First-principles data

* RhCuAl (F-43m): DFT (PBEsol) Debye characteristic temperature from elastic data 131.3 K
* SrGa2 (P6/mmm): DFT (PBEsol) Debye characteristic temperature from elastic data 293.9 K
* Al-Nb-Ru compound AlNbRu2 (P4/mmm): DFT (PBEsol) Debye characteristic temperature from elastic data 485.2 K
* Ru-Cu-Al compound RuCuAl2 (P4/mmm): DFT (PBEsol) Debye characteristic temperature from elastic data 510.1 K
* Ba-Al compound BaAl4 (Fmmm): DFT (PBEsol) Debye characteristic temperature from elastic data 350.6 K
* tin lead selenide SnPb3Se4 (Pm-3m): DFT (PBEsol) Debye characteristic temperature from elastic data 212.5 K
* gamma-MoC, P = 10 GPa: DFT (PBEsol) Debye characteristic temperature from elastic data 843.6 K [measured: MoC (phase not stated) at ambient pressure: Debye temperature 620 K]
* gamma''-NbNi3 (I4/mmm): DFT (PBEsol) Debye characteristic temperature from elastic data 476.3 K